{"formula": "ScGaO3", "sg": "P6_3/mmc", "xc": "PBE", "formation energy from the elements [eV/atom]": -2.72}
{"formula": "tungsten diselenide (WSe2)", "case": "sheet", "xc": "r2SCAN+rVV10", "ionization potential (IP) [eV]": 5.31}
{"formula": "AgIn", "sg": "C2/m", "xc": "PBE+D3(BJ)", "volume [A^3/atom]": 20.5}
{"formula": "indium monotelluride (InTe)", "case": "sheet, parallel bilayer, Te-on-In stacking", "xc": "PBE+D3(BJ)", "lattice parameter a [Å]": 4.301, "nearest-neighbor distance averaged over all atoms [Å]": 2.816, "vertical distance between the top and bottom atoms [Å]": 14.28, "spacing d between monolayer centers in the bilayer [Å]": 8.699}